DFT results

We ran r²SCAN on Cs4BaP6O18 [P31c] and found that its calculated least direct gap is 5.93 eV. When Sc2IO6 [P42/mnm] is calculated with r²SCAN, the volume is 12.2 Å³/atom. We ran r²SCAN on Mg6AgGa5 [Cmmm] and found that its mean Bader basin volume (Mg) is 6.6 Å³, its mean Bader basin volume (Ag) is 30.4 Å³ and its mean Bader basin volume (Ga) is 30.0 Å³. We ran r²SCAN on Sc3NiN [Cmcm] and found that its quadrupole coupling size (N) is 0.209 MHz and its highest NQR line (N) is 0.178 MHz. When Ac2MgZrO6 [P21/c] is calculated with r²SCAN, the electron effective mass is 2.10 m_e. When CaAcTcN4 [P21/m] is calculated with r²SCAN + spin-orbit coupling, the valence spin splitting is 0.00 meV, the valence spin splitting coefficient α is 0.00 eV Å, the conduction spin splitting is 0.00 meV and the conduction spin splitting coefficient α is 0.00 eV Å. We ran r²SCAN on NaAlAsH [P63mc] and found that its distance to the next valence band is 0.00 eV. We ran r²SCAN+U on FeAlW2O8 [P-1] and found that its hole mass (at 14° from the normal to the bc plane) is 6.6 m_e and its hole mass (at 12° from [11−1]) is 20 m_e. When HfPd4Zn3 [Pmma] is calculated with r²SCAN, the interband ε2 (0.5 eV) is 74, the interband ε2 (0.75 eV) is 53, the interband ε2 (1 eV) is 54, the interband ε2 (1.25 eV) is 29, the interband ε2 (1.5 eV) is 20 and the interband ε2 (2 eV) is 13. When Ni3Pt [C2/m] is calculated with r²SCAN, the states at the Fermi level per eV per atom of its element (Ni 3d) is 0.74 and the states at the Fermi level per eV per atom of its element (Pt 5d) is 0.42. We ran r²SCAN on Sc2HfTiN4 [P2/m] and found that its unscreened plasma energy of free electrons is 5.64 eV, its least unscreened plasma energy over polarisations is 5.47 eV, its lowest plasmon is 2.22 eV, its width of clear window above plasmon is 0.00 eV, its plasmonic quality −ε1/ε2 at 633 nm is 1.2 and its sunlight absorbed by an opaque piece is 41 %. When CoRh6Ir5 [Immm] is calculated with r²SCAN, the magnetic moment is 0.00 μB/atom.